Computed values

## InN<sub>3</sub>Sc<sub>2</sub>(010) slab (C2/c), 9.6 Å thick film
DFT-r2SCAN results
surface energy: 2.2 J m-2

## Al<sub>6</sub>GaNP<sub>6</sub> (Cm), mercury atom occupying an aluminum lattice site (Hg<sub>Al</sub>) (site 2 of 6), on 1 of 18 sublattice sites
DFT-PBEsol results
remark: doubtful
substitutional energy: 2.2 eV